Crystal  Space group  Functional  Extinction coefficient at 193 nm  n∞ (orientational average)  Birefringence Δn (ne − no)
SrMgAlNbO₆  F4̄3m, no. 216  DFT-PBEsol  0.518  2.171  0.000